DFT results

N12 predicts that the point defect Sc_Sr in antiferrodistortive SrTiO3 (substituted fraction x = 1/8) (remark: doubtful) has a net spin magnetic moment per cell of 0.064 μB and a largest atomic spin magnetic moment of 0.007 μB.
MS1 predicts that the (11-20) surface of Ti2GaC (R-3m) (9.1 Å thick) has a N(E) within ~0.2 eV of EF of 0.656 states/eV per atom.
GFN1-xTB (tight binding) predicts that the point defect Sb_Nb in NiAs-type NbS (substituted fraction x = 1/24) has a N(E) within ~0.4 eV of EF of 1.774 states/eV per atom.
r2SCAN+D3(BJ) predicts that the neutral point defect P_Al (next to 3 As and 1 P) in Al6PAs5 (C222) (48 atoms per supercell, pure elements as reference) (remark: doubtful: it includes the strain energy of another functional's geometry) has a formation energy of 3.2 eV.
hybrid DFT (HSE06) gives N substituting for O (site 1 of 3) in MgLa2HfO6 (P21/c) (1 in 24) a calculated largest gap near EF of 3.112 eV, a calculated electronic gap between occupied and empty levels of 2.353 eV, a net spin magnetic moment per cell of 1 μB and a largest atomic spin magnetic moment of 0.708 μB.
r2SCAN+SOC predicts that the neutral point defect In_Ba in Ba2Ag3In6 (P31m) (33-atom host supercell) has a N(E) within ~0.4 eV of EF of 0.462 states/eV per atom.
PET-OMat-S (machine-learned potential) gives the (100) surface of TiCoGe (Pnma) (12.3 Å thick) a surface energy σ of 2.0 J/m2.
TM gives AlIrCo4 (F-43m) a calculated band gap of 0.0 eV.